Ba2Ga (Pnma) was studied in r2SCAN+rVV10, where its density equals 4.89 g/cm³, its energy above competing phases equals 23 meV/atom, its cohesive energy equals 2.82 eV/atom and its states at Fermi level equals 1.20 per eV per atom.
Within r2SCAN+D4, As4S29 (P1, no. 1) is found to have a density of 2.26 g/cm³ and an energy above competing phases of 24 meV/atom.
Within r2SCAN, Sn2MgCa2Li2Te6 (R3m, no. 160) is found to have a density of 4.88 g/cm³, an energy above competing phases of 33 meV/atom and a cohesive energy of 3.32 eV/atom.
BeTi3Ge4Sb2 (P4/nmm, no. 129) was studied in r2SCAN, where its density equals 6.76 g/cm³, its energy above competing phases equals 16 meV/atom, its cohesive energy equals 4.24 eV/atom and its states at Fermi level equals 0.29 per eV per atom.
Within r2SCAN, Zn6Pd5Rh3Te (Pmm2, no. 25) is found to have a density of 10.14 g/cm³, a cohesive energy of 3.67 eV/atom and a states at Fermi level of 0.262 per eV per atom.
Within HSE06, Mn13PbSeS13 (R3, no. 146) is found to have a density of 4.55 g/cm³.
Within r2SCAN, LiGdMgN2 (P3m1) is found to have a density of 5.82 g/cm³, an energy above competing phases of 28 meV/atom and a cohesive energy of 4.53 eV/atom.
Within r2SCAN, Ni2Ca2O5 (Pbam, no. 55) is found to have a density of 4.66 g/cm³, an energy above competing phases of 78 meV/atom, a cohesive energy of 5.06 eV/atom and a states at Fermi level of 0.13 per eV per atom.
Within r2SCAN, PmB6 (Pm-3m) is found to have a density of 4.99 g/cm³, an energy above competing phases of -72 meV/atom and a states at Fermi level of 0.10 per eV per atom.
Mg10Sb2Te7 (R-3m, no. 166) was studied in r2SCAN+rVV10, where its density equals 4.62 g/cm³, its energy above competing phases equals 45 meV/atom and its cohesive energy equals 3.02 eV/atom.
Within r2SCAN, GaCo3Hf2 (P63/mmc, no. 194) is found to have a density of 11.70 g/cm³, an energy above competing phases of 74 meV/atom, a cohesive energy of 5.32 eV/atom and a states at Fermi level of 0.41 per eV per atom.
lead zirconate (PbZrO3) (R-3, no. 148) was studied in r2SCAN, where its density equals 6.59 g/cm³, its energy above competing phases equals 71 meV/atom and its cohesive energy equals 6.08 eV/atom. In the lab, PbZrO3 (Pbam) shows a density of 8.3 g/cm³.
Pa5N7Te3 (P4/nmm, no. 129) was studied in r2SCAN, where its density equals 10.14 g/cm³, its energy above competing phases equals 12 meV/atom, its cohesive energy equals 6.53 eV/atom and its states at Fermi level equals 0.31 per eV per atom.
Within r2SCAN, nickel monosilicide (NiSi) (P63/mmc, no. 194) (spin-unpolarized) is found to have a density of 5.75 g/cm³, a cohesive energy of 5.04 eV/atom and a states at Fermi level of 0.39 per eV per atom. As measured, NiSi (Pnma) has a density of 5.92 g/cm³.
Within r2SCAN, ternary skutterudite Ge3Ir2S3 is found to have a density of 8.01 g/cm³, an energy above competing phases of -105 meV/atom and a cohesive energy of 4.92 eV/atom. As measured, IrGe1.5S1.5 (alloy, skutterudite-type, ordered anions, R-3) has a density of 8.12 g/cm³ (298 K, X-ray density).
Within r2SCAN+rVV10, cubic double perovskite AlSr2SbO6 is found to have a density of 5.99 g/cm³, an energy above competing phases of -53 meV/atom and a cohesive energy of 5.62 eV/atom.